Compound, Symmetry, Case, Functional, Result
ZrSi5N8, Pm, -, DFT-LDA, calculated density 3.607 g/cm3; average distance from each atom to its closest neighbor 1.745 Å; a 7.732 Å; unit cell dimension b 2.972 Å; lattice parameter c 7.777 Å; cell angle beta (conventional cell) 117.7 deg
SiGe3, P-6m2, +1% uniaxial strain along [1-100], DFT (PBEsol), volume per atom 22.3 Å³ per atom